At the SevenNet-0 (machine-learned potential) level, the Re₂N (10-10) surface (P6₃/mmc, No. 194) (t_film = 7.4 Å) shows an E_surf of 1.47 J/m^2.
At the HSE06@PBE level, HfSnO₄ (P2/c, No. 13) shows a calculated direct band gap of 4.926 eV.